{"formula": "cubic VIrSi", "sg": "F-43m, No. 216", "xc": "HSE06", "m_e* [m_0]": 0.42}